Calculated properties

crystal, case, theory, F-Ta bond distance [Å], adsorbate–substrate bond distance d(F–Al) [Å], Δz above the uppermost heavy atom of the adsorbate-free surface [Å]
NiAl(110) (clean surface), "F atom (bonded to Ta, and to Al of the surface; one of 2 alike) of intact adsorbed TaF5, adsorbate coverage of 1.08 per nm²", r2SCAN+rVV10, 2.15, 1.80, 2.0